rev-vdW-DF2 predicts that magnesium–nitrogen-vacancy complex, with magnesium on the boron sublattice, in a free-standing hexagonal BN monolayer (remark: the conduction band edge is a weakly bound state; such values missed their lab check) has a transition level below conduction band (+1/0) of 4.77 eV and a transition level below conduction band (0/-1) of 0.77 eV.
r2SCAN predicts that interstitial H in amorphous In-W oxide (In:W = 14:1) (156-atom sample no. 4) (remark: a learned potential made the glass; not checked against measurements; the RPA puts such levels lower in energy) has a transition level below conduction band (+1/-1, between each charge's most stable site, counting only the hydride at -1) of -1.29 eV.
HSE06 gives amorphous indium gallium magnesium oxide (In:Ga:Mg = 1:1:1 in atomic ratio) with interstitial hydrogen (simulation cell of 154 atoms, sample ID 4) (remark: a learned potential made the glass; not checked against measurements; the RPA puts such levels lower in energy) a transition level below conduction band (+1/-1, between each charge's most stable site, counting only the hydride at -1) of -0.60 eV and a transition level below conduction band (+1/-1, between each charge's most stable site) of -0.25 eV.
HSE06 predicts that an interstitial aluminum atom (Al<sub>i</sub>) in trigonal tellurium (#152) (remark: an unsure finite-size correction; a charge may not be stable; a lower state may be missing; spin-orbit coupling matters here, and is left out; this method missed its lab check) has a transition level below conduction band (+3/+1) of 0.44 eV.